DFT results

CN/t-WSi<sub>2</sub>(112), Si-terminated surface (1.24 nm² of surface per periodic cell) was studied in optB88-vdW//rev-vdW-DF2 (remark: not checked against measurements), where its mean formation energy per adsorbate (0.8 per nm², against CH4(g), NH3(g) and H2(g)) equals 2.11 eV and its mean formation energy per adsorbate (3.2 per nm², against CH4(g), NH3(g) and H2(g)) equals 2.28 eV.
Within rev-vdW-DF2//r²SCAN+rVV10, the removal of one surface atom as PtCl2(g) on platinum (111) surface, bare before adsorption, with 7.5 × 10¹⁴ Cl atoms/cm² adsorbed (simulation cell with a 0.80 nm² cross-section parallel to the surface) (remark: not checked against measurements; an upper bound) is found to have a removal energy (at the easiest site found, with any ligands taken from the surface) of 3.68 eV.
Within r²SCAN+rVV10, the removal of one surface atom as CuF2(g) on initially bare Cu(111), after adsorbing 13.7 F per nm² (0.66 nm² cell) (remark: not checked against measurements; a rebuilt layer, which a real surface needn't reach; an upper bound) is found to have a removal energy (at the easiest site found, with any ligands taken from the surface) of 3.66 eV.
The removal of one surface atom as WO2(g) on tungsten (110) surface, bare before adsorption, with 28.3 × 10¹⁴ O atoms/cm² adsorbed (simulation cell with a 0.85 nm² cross-section parallel to the surface) was studied in r²SCAN+rVV10 (remark: not checked against measurements; a rebuilt layer, which a real surface needn't reach; an upper bound), where its removal energy (at the easiest site found, with any ligands taken from the surface) equals 8.48 eV.
Within r²SCAN on HSE06 geometries, a cobalt dopant on an indium site in cubic In<sub>2</sub>O<sub>3</sub> (charge 0, spin 2, on the In site with 6 O at a mean 2.18 Å, about S6 symmetry, nucleus: O with 1 Co at 2.06 Å and 3 In at 2.16 to 2.23 Å, 2.06 Å from the atom with the most spin, mean of 6 alike) (remark: in a test radical the isotropic part was over 25% off the all-electron value) is found to have an isotropic ¹⁷O hyperfine coupling a of -14.1 MHz and an axial ¹⁷O hyperfine coupling b (A∥ = a + 2b) of -4.29 MHz.
A technetium dopant on a silicon site in alpha-quartz SiO<sub>2</sub> (ground-state configuration in each charge state) was studied in hybrid DFT (HSE06) (remark: the spin is unsure; not checked against measurements), where its transition level above valence band (+1/0) equals 3.38 eV, its pressure coefficient of the transition level's height above the valence band (+1/0) equals 53 meV/GPa and its pressure coefficient of the transition level's depth below the conduction band (+1/0) equals 52 meV/GPa.
Within r²SCAN+rVV10 with PBEsol's Born charges and ε∞, Ge-doped rutile TiO<sub>2</sub> (1 Ge replacing Ti in 8 formula units) ((110) layer, 0% equibiaxial strain, C2/m monodomain, rutile aristotype axes a ≤ b, constant-strain conditions at 0 K) (remark: this method missed its lab check; for one orientation of the dopants; seems to include a switch that may be irreversible; undoped rutile TiO2 comes out much too soft) is found to have a permittivity between fields of ±1 MV/cm (normal to the film) of 216, a polarization induced by 1 MV/cm (normal to the film) of 19.00 μC/cm² and an energy density stored at 1 MV/cm (normal to the film) of 8.83 J/cm³.
Within r²SCAN+rVV10, HfO<sub>2</sub>:Nd (Pca2₁, 6.25% cation-site substitution, 1.56% of O sites vacant for charge balance) (zero external stress, random alloy modelled by one Hf<sub>30</sub>Nd<sub>2</sub>O<sub>63</sub> SQS) (remark: not checked against measurements) is found to have a Hill bulk modulus of 212 GPa and a Hill shear modulus of 108 GPa.
Within transition-state theory on optB88-vdW//r²SCAN+rVV10, (cyclopentadienyl)tris(dimethylamido)hafnium adsorbed on a full inhibitor layer of benzenethiol (bound by PhSH → C6H5* + S* + ½ H2; 1.9 per nm²), less one molecule per cell, on bare Ru(0001) slab (surface cell area 1.57 nm², p = 10 Pa) (remark: not checked against measurements; with estimated vibrations) is found to have a log10 of the equilibrium fractional coverage by the intact molecule, ignoring reactions (250 °C) of -1.3.
rutile-structured TiO<sub>2</sub> with 1 lanthanum substituted for titanium and 1 interstitially incorporated hydrogen per 8 formula units (energetically preferred among sampled configurations, mechanically free, P1 structure) was studied in r²SCAN+rVV10 (remark: not checked against measurements; the rutile cell is partly reconstructed), where its effective coordination number of La equals 5.9, its largest displacement of La from its ideal site equals 0.52 Å, its largest displacement of O from its ideal site equals 0.53 Å, its mean bond length of H equals 0.968 Å, its shortest bond of H equals 0.968 Å and its effective coordination number of H equals 1.
gaseous TaF(NH2)⁻ (triplet, anion of: amidofluorotantalum) was studied in ωB97X-D3(BJ) (remark: a ground state's spin is unsure), where its Ta-F distance equals 1.938 Å, its Ta-N distance equals 2.033 Å and its F-Ta-N angle equals 167 degrees.
Within ωB97M-V/SMD//B3LYP-D4, the aqueous reaction with reactants Br<sub>2</sub> and In(OH)<sub>2</sub>(AsH<sub>2</sub>)(H<sub>2</sub>O) and products AsH<sub>2</sub>Br and InBr(OH)<sub>2</sub>(H<sub>2</sub>O) (1 M undissociated species in pure water, implicit solvent only) (remark: checked against only a few measurements) is found to have a Gibbs energy of reaction at 25 °C of -207.6 kJ/mol and an electronic energy of reaction of -205.4 kJ/mol.